First-principles data

AgPd2Zn [#123], starting from the P4/mmm structure by r²SCAN => V/N 15.0 Å^3/atom
SnPb2TeO4Br2 [Amm2], -2.4% biaxial strain in the (100) plane by HSE06 => electron effective mass 0.31 m₀
In2SnTe [#122] by revM06 => calculated bandgap energy 1.51 eV
HfWO5 [Pm], +2% biaxial strain in the (001) plane by PBEsol => V/N 13.1 Å^3/atom
Pb4MnSe2Te3 [#107], biaxially strained by +2.4% in the (001) plane by TASK (remark: not the ground state) => net magnetic moment μ 0.50 μ_B/atom
TaNb2Mo4 [#160] by PET-OMAD-S (machine-learned potential) => V/N 16.7 Å^3/atom
Ba3Sr3Zn2CdGa3 [#44], same cell size and shape as Ba3Sr3Zn2CdSn3 by r²SCAN => average nearest-neighbor distance 3.534 Å, ⟨d⟩ from the Ga site to its 8 NNs 3.557 Å
BNT [#12] by PBEsol => formation energy from the elements -2.44 eV atom⁻¹
Pt3Ni2 [#2], AFM stacking of FM (100) layers by vdW-DF2 => net magnetic moment μ 0.00 μ_B/atom
Ta8Nb2Pt [C2/m] by PET-OMat-S (machine-learned potential) => K0 192 GPa
Mg2CoZn3 [#166] by r²SCAN+rVV10 => formation energy from the elements -0.11 eV atom⁻¹
LiNbO3-type zinc metagermanate [#161] by TM => calculated Eg^dir 1.920 eV
Co4Al3Ge [#47] by WC => density of states within about 0.2 eV of the Fermi energy 0.544 states/eV per atom, spin polarization P close to the Fermi level 46.80 %, largest local spin magnetic moment μ_spin 0.443 μ_B
Pt3Cu3Ga2 [#47], same cell size and shape as Ag3Cu3Ga2 by BEEF-vdW => density of states within about 0.2 eV of the Fermi energy 0.293 states/eV per atom
YZrNO2 [I212121] by PBEsol (remark: without LO-TO splitting) => highest Γ-point phonon frequency 821 cm-1
In4GaP4Bi [#160] by SevenNet-0 (machine-learned potential) => K0 50 GPa